First-principles data

α-cristobalite SiO2(101) with 4.9 single silanols per nm², reaction O-H* + SiH4 → O-SiH3* + H2 (first ligand exchange), 1.63 nm² cell by rev-vdW-DF2//r²SCAN+rVV10 (remark: not checked against measurements) => adsorption energy of the reactant before it reacts (negative values mean binding) -0.20 eV, reaction energy from separated reactants to separated products -0.83 eV, pre-desorption reaction energy, from separated reactants to adsorbed products -0.89 eV, desorption energy of the gaseous product 0.06 eV
α-Ga2O3 in R-3c, #167, Sn_Ga, charge state +1, free-carrier scattering neglected, defect concentration 1 × 10²⁰ cm⁻³ by PBEsol (partly with r²SCAN force constants) + T-matrix and Boltzmann transport (remark: the same calculation in r2SCAN missed its lab check on dopants that give free carriers; the defect's scattering is probably a little low) => average phonon-defect scattering rate at 1.5 THz due to force-constant changes only 0.16 ns⁻¹, average phonon-defect scattering rate at 2 THz due to force-constant changes only 0.61 ns⁻¹, average phonon-defect scattering rate at 3 THz due to force-constant changes only 4.7 ns⁻¹, average phonon-defect scattering rate at 4 THz due to force-constant changes only 18 ns⁻¹, average phonon-defect scattering rate at 6 THz due to force-constant changes only 14 ns⁻¹, average phonon-defect scattering rate at 8 THz due to force-constant changes only 60 ns⁻¹
CuAl2 in I4/mcm, #140, Ti–Ti solute pair (both atoms on Al lattice sites), theta phase, 96-site supercell, separated by 2.92 Å (2.85 Å in the perfect lattice), with 2 neighboring host atoms in common by RPBE on rescaled r²SCAN geometries (remark: not checked against measurements) => E_bind (> 0 attractive, < 0 repulsive) 0.123 eV
the reaction SiHCH2CHCH2* → SiCH2CHCH2* + H* on Si-terminated CoSi2(111) by rev-vdW-DF2 => breaking Si-H bond distance at the TS 1.94 Å, absolute value of the transition-state imaginary frequency, frozen slab 927 1/cm, transition-state net Bader charge of the adsorbate -0.34 e, ZPE(TS) − ZPE(reactant state) -0.09 eV
amorphous In-Ga-Zn oxide (In:Ga:Zn = 3:1:2), O atom (bonded to 1 Ga and 3 Zn; 3.06 Å from the defect) at an O vacancy (charge 0; the missing O was bonded to 1 In, 1 Ga and 2 Zn; nearest metals Ga at 1.7 Å, In at 1.9 Å, Zn at 2.4 Å, Zn at 2.9 Å and Zn at 2.9 Å) by r2SCAN (remark: not checked against measurements; a learned potential made the glass; includes a lasting rearrangement of the glass; with the core hole its sign may differ) => initial-state O 1s core-level binding energy shift relative to the O average in the defect-free film 0.32 eV, initial-state O 1s core-level binding energy shift relative to the same atom in the defect-free structure -0.07 eV
TaN in P-6m2, #187, vacancy-mediated Ti diffusion, substitutional on the Ta site, paired with V_Ta by RPBE on r²SCAN geometries (remark: not checked against measurements; a lower path may be missing; activation energies built on it missed their lab check) => E_m in the (001) plane 3.46 eV, highest transition-state energy among the impurity hops, referenced to the ground-state impurity–vacancy complex 2.64 eV
elementary step CH3N(CH2)CH3* + * → CH3N(CH2)CH2* + H* on Mo(110) by r²SCAN+rVV10//rev-vdW-DF2 (remark: not checked against measurements) => reaction energy relative to isolated adsorbed species, without coadsorbate interactions -0.59 eV
amorphous InGaZnO4 quenched at 3 K/ps, O atom (bonded to 1 In and 3 Zn at 1.96 to 2.18 Å), non-defective cell, melt-quench realization 2 by r²SCAN with semicore states (remark: such values missed their lab check; a learned potential made the glass) => ¹⁷O NMR quadrupolar coupling parameter C_Q -2.49 MHz
polar orthorhombic (Pca21) ZrO2 with Ca on 3.12% of the cation sites and compensating vacancies on 1.56% of the O sites, (111) film at -1% biaxial strain, one quasi-random Zr31CaO63 cell, single domain, axis 1 the long one and 3 along the polarization as counted from fluorite by r2SCAN (remark: not checked against measurements) => elastic tensor component C11 368 GPa, elastic tensor component C22 380 GPa, elastic tensor component C33 377 GPa, elastic tensor component C23 129 GPa, elastic tensor component C13 117 GPa, elastic tensor component C12 148 GPa
reaction AsH2(NCO)(g) + e⁻ → AsH2(g) + NCO⁻(g) by r²SCAN-D4//ωB97X-D3(BJ) (remark: not checked against measurements) => thermochemical threshold E_th(0 K) -0.31 eV
a-InZnO (In:Zn = 1:1), O atom (neighbours Zn at 2.08 Å (which has 4 O), In at 2.11 Å (5 O), In at 2.23 Å (6 O), In at 2.25 Å (5 O)), defect-free quenched configuration #2, spectral broadening 1 eV, measured ZnO peak used as the energy calibration standard by r²SCAN with half a core hole (remark: not checked against measurements; a learned potential made the glass) => O K-edge absorption cross section at the 1st of 3 peaks 1.10 Mb, X-ray absorption cross-section σ at the 2nd of 3 O K-edge peaks 0.92 Mb, O K-edge XAS peak height (absolute cross section, 3rd of 3 peaks) 0.55 Mb
the transition state of the gas-phase insertion SiHCl3 + SiH2 → SiH2ClSiHCl2, singlet path by ωB97X-D3(BJ) => magnitude of the imaginary wavenumber 185 1/cm, net Hirshfeld charge on the first reactant moiety 0.04 e
pseudomorphic platinum on niobium (110) by rev-vdW-DF2 (remark: the same calculation in r2SCAN+rVV10 missed its lab check on wetting) => energy change per atom on transferring metal from its unstrained bulk to monolayer 1 (negative when it wets) -1.07 eV, ΔE_f (ML 2) per atom vs. unstrained bulk metal 0.37 eV, ΔE_f (ML 3) per atom vs. unstrained bulk metal 0.19 eV, energy per unit area to cover the bare substrate with one monolayer taken from the bulk metal -2.25 J m-2, energy per atom for the first ML to go subsurface, under the outermost substrate layer 0.45 eV
clean Al(110) surface after uptake of 8.9 Cl atoms/nm², reaction 1/2 Cl2(g) → Cl(surface), lateral cell area of 0.90 nm² by RPBE//r²SCAN+rVV10 (remark: r2SCAN+rVV10 missed its lab check; a rebuilt layer, which a real surface needn't reach) => average ΔE of reaction over the coverage range from zero to the present coverage -2.01 eV, mean ΔE_rxn from 6.7 nm⁻² up to this coverage -2.02 eV
amorphous Al2O3 with 7.2 OH per nm², reaction O-H* + MoCl5 → O-MoCl4* + HCl at a full inhibitor layer of methanethiol (bound by MeSH + OH* → CH3S* + H2O; 4.5 per nm²), 1.11 nm² cell by rev-vdW-DF2//r²SCAN+rVV10 (remark: not checked against measurements; one patch of a glass that a learned potential made; the slab has a lower form) => saddle-point energy relative to the isolated reactants 0.67 eV, transition-state energy relative to the adsorbed state 2.08 eV, ΔE_TS, inhibited minus uninhibited surface, each at its best site 1.68 eV, energy of the adsorbed products relative to the separated reactants -0.66 eV, reaction energy from the separated reactants to the separated products -0.32 eV
dimerized Si(100) slab (2×1 reconstruction, one terminal H per dimer atom), band of the N-C stretch of CH2 bonded to C and N (mixed with the rock of CH3 bonded to C; C-C stretch of CH3 bonded to C; the lower in wavenumber of 2 such; one mode per cell) at the reacting site after the step Si-H* + Hf(NEtMe)4 → Si-Hf(NEtMe)3* + HNEtMe, lateral cell size 1.2 nm² by PBEsol (remark: not checked against measurements; the product may have lower forms) => I_IR per cell (E ⊥ surface) 0.1 km/mol
I on Te's site in free-standing monolayer 2H-MoTe2 by r²SCAN+rVV10 (remark: such values missed their lab check) => (+/0) defect level above the top of the valence band 0.73 eV, (+/0) defect level below the bottom of the conduction band 0.44 eV, Fermi-level position of the +1/0 charge-state transition, with the vacuum level as zero -4.34 eV, (0/−) defect level above the top of the valence band 1.28 eV, (0/−) defect level below the bottom of the conduction band -0.10 eV, Fermi-level position of the 0/-1 charge-state transition, with the vacuum level as zero -3.80 eV
YAl3N4 in Cm, #8, Cr_Y, alloy with an ordered atomic arrangement by HSE06 (remark: this method missed its lab check on levels) => no-phonon line energy for hole trapping by the defect in charge state 0 2.20 eV, relaxation energy for hole capture in charge state 0 0.81 eV, ⟨ħω⟩ (h⁺ capture, initial q = 0) 81 meV, lower bound on the Huang–Rhys factor S for hole capture in charge state 0 10.1, classical activation energy for non-radiative capture of a hole by the defect with charge 0 0.59 eV, E_em (radiative h⁺ capture, initial charge 0) 1.39 eV
SiF3N(CH3)2* → SiF2N(CH3)2* + F* step on the Si-terminated IrSi(011) slab (axes b < a < c) by RPBE//rev-vdW-DF2 (remark: not checked against measurements) => reaction energy relative to isolated adsorbed species, without coadsorbate interactions -1.54 eV
surface reaction Ta(C2H5)Br4_ads → TaBr4_ads + C2H5_ads on Al3Ta(110), Al termination by rev-vdW-DF2 (remark: this method puts whole depositions too far uphill) => reaction energy relative to isolated adsorbed species, without coadsorbate interactions -1.03 eV
formation of [Pb(NH3)3(H2O)2]²⁺ from [Pb(NH3)2(H2O)2]²⁺ and NH3 in water by DLPNO-CCSD(T)/CBS//B3LYP-D4 plus ωB97M-V/SMD solvation with no outer waters (remark: the same calculation in ωB97M-V/SMD missed its lab check; the method's mean absolute error on like measurements is 9.5 log units) => lg K for complex formation at 25 °C 1.5
a-Si3N4 with 4.3 NH2/nm² and 4.3 NH/nm², WCl5 adsorbed on a full inhibitor layer of acetic acid (bound by AcOH + NH2* → C2H3O2* + NH3; 4.3 per nm²), less one molecule per cell,, lateral cell area: 1.16 nm² by rev-vdW-DF2//r²SCAN+rVV10 (remark: not checked against measurements; one patch of a glass that a learned potential made; the slab has a lower form) => non-dissociative adsorption energy (negative if bound) -1.11 eV
amorphous SiBCN with 8 at.% H (Si28B24N54C8H10 model), reaction Si-N + NH3 → Si-NH2 + H-N of one molecule with one Si-N bond, at one 1.67 Å bond picked as typical, with the attacked Si bonded to 3 N and 1 C, and the leaving N to 3 Si at angles of 124° and 140° to the bond, with the molecule beside it, before it reacts by r²SCAN+rVV10 (remark: the glass is a bond-switching model) => net charge on the attacked Si by Bader partitioning 3.03 e, Bader effective charge of the departing N atom -2.31 e, q_Bader(N of the molecule) -1.48 e, transferred-H Bader charge 0.48 e
threefold-coordinated C atom (Si_3≡C•) near the interface of SiO2 on polar 4H-SiC faces, 0.8 Å into the 4H-SiC from interface 2, the C face, (000-1), of 4H-SiC against SiO2, total charge 0, reaction: C• + H2O → C-OH + H by LC-ωPBE (remark: one path at one site in one model; the released atom ends up bonded, not free; an end point may not be fully relaxed; the path dips below its start; not checked against measurements) => energy barrier from the initial state to the transition state 3.31 eV, reaction energy 2.18 eV
delta-ZnCl2 (100), reaction Zn(OCH3)* + Cl* + CH3OH(g) → Zn(OCH3)2* + HCl(g) at a top Zn atom (originally bonded to 4 Cl), lateral cell area of 1.82 nm² by HSE06-D3(BJ)//r²SCAN+rVV10 (remark: not checked against measurements) => ΔE of ligand uptake 0.67 eV
single gas-phase pair of neutral Be and Rb atoms, lowest potential curve found, separated-atom asymptote set to zero by scalar-relativistic MP2 (remark: not checked against measurements) => E_int at R = 0.35 Å 934.7 eV, E_int at R = 0.4 Å 676.2 eV, E_int at R = 0.45 Å 495.5 eV, E_int at R = 0.5 Å 370.2 eV, E_int at R = 0.6 Å 220.2 eV, E_int at R = 0.7 Å 141.4 eV
a-GaZnO (Ga:Zn = 5:1), Ga atom (with a share of the trapped electrons; neighbours O at 1.95, 1.97, 1.99 and 2.17 Å; nearest metal Ga at 2.48 Å; 2.61 Å from the defect) at interstitial H (charge -1; as a hydroxyl; nearest metals Ga at 2.3 Å, Zn at 2.4 Å, Ga at 2.5 Å, Ga at 2.6 Å and Ga at 2.7 Å) by r²SCAN ΔSCF (remark: not checked against measurements; a learned potential made the glass; metals trap two of the electrons, and in HSE06 such forms are almost never as stable as charge +1; includes a lasting rearrangement of the glass; without the cell's charged background, about 0.2 eV higher per unit of positive charge) => Ga 2p chemical shift in binding energy, referenced to the average of all Ga sites in the defect-free film 0.06 eV
gas-phase reaction Hf(NEt2)4 → HfH(NEt2)3 + EtN=CHMe by r²SCAN-D4//PBE0-D3(BJ) (remark: not checked against measurements) => ΔH_rxn at 298 K 160.8 kJ/mol
amorphous Ga-Zn oxide (Ga:Zn = 1:2), O atom (bonded to 1 Ga and 3 Zn; 2.86 Å from the defect) at an O vacancy (charge 0; the missing O was bonded to 1 Ga and 2 Zn; nearest metals Ga at 1.5 Å, Zn at 1.6 Å, Zn at 2.0 Å, Ga at 3.1 Å and Zn at 3.6 Å) by r2SCAN (remark: such values missed their lab check; a learned potential made the glass) => ¹⁷O NMR quadrupolar coupling parameter C_Q -2.21 MHz, asymmetry parameter η of the electric field gradient tensor 0.57
amorphous Al2O3 on amorphous SiO2, O atom (bonded to 3 Al at 1.74 to 1.92 Å; 1.0 Å into the amorphous Al2O3 from the interface) in a stack by r²SCAN ΔSCF on HSE06 geometries (remark: atoms' shifts narrowly missed their lab check; one small model of the interface) => oxygen 1s binding energy minus its average over the interior of the amorphous Al2O3 layer -0.21 eV
O vacancy holding two H in amorphous In-Ga-Zn oxide (In:Ga:Zn = 1:3:2), Fermi level at E_c, μ referenced to ½E[O2] and ½E[H2] by HISS (remark: a learned potential made the glass; not checked against measurements) => site-to-site variation (standard deviation) of ΔH_f for the defect with charge +2 0.55 eV, site-to-site variation (standard deviation) of ΔH_f for the defect with charge 0 0.30 eV
Ru in P63/mmc, free-standing 1.71 nm thick (0001) film, 8 atomic layers, with 7.9 H atoms/nm² adsorbed in an ordered layer on the top face by r2SCAN (remark: this method missed its lab check on elements' work functions) => average work function of the top and bottom surfaces 5.03 eV